## α-AlF3 (01-12) surface with one additional AlF3 unit on it, reaction Al* + 3 F* + 3 HNMe2(g) → Al(NMe2)3(g) + 3 HF(g) at the added Al atom (originally bonded to 5 F), 1.92 nm² cell
HSE06-D3(BJ)//r2SCAN+rVV10 results
remark: r2SCAN+rVV10 missed its lab check on which materials etch
overall reaction energy per removed atom: 6.17 eV